normal-density SiO2 continuous random network generated by bond switching, reaction Si-O + HBr → Si-Br + H-O of one molecule with one Si-O bond, transition state of the reaction at one 1.62 Å bond chosen for a low-energy saddle point, where the Si under attack has 4 O neighbours and the leaving O has 2 Si, its other bond lying at 122° to this one by r2SCAN+rVV10 (remark: the glass is a bond-switching model; the attacked bond doesn't fully break) → q_Bader(attacked Si) 3.21 e, QTAIM charge of the leaving O atom -1.56 e, Bader charge q of the Br from the incoming molecule -0.59 e, Bader charge on the transferred H atom 0.58 e
hydrogenated amorphous silicon carbide (SiC:H) with 42% H (modelled as Si40C44H60), reaction Si-C + CH3OH → Si-OCH3 + H-C of one molecule with one Si-C bond, at one 1.89 Å bond picked for a low product, with the attacked Si bonded to 4 C, and the leaving C to 1 H and 3 Si at angles of 84°, 113° and 116° to the bond, with the molecule beside it, before it reacts by r2SCAN+rVV10 (remark: the glass is a bond-switching model) → q_Bader(attacked Si) 2.78 e, QTAIM charge of the leaving C atom -2.03 e, Bader charge q of the O from the incoming molecule -1.18 e, Bader charge on the transferred H atom 0.60 e